Sn3GeSi10 (space group Cm) by DFT (PBEsol) -> density of states within about 0.4 eV of the Fermi energy 0.124 states/eV per atom
AgPd5InSb (space group I4mm) by optB88-vdW -> density of states within about 0.4 eV of the Fermi energy 0.429 states/eV per atom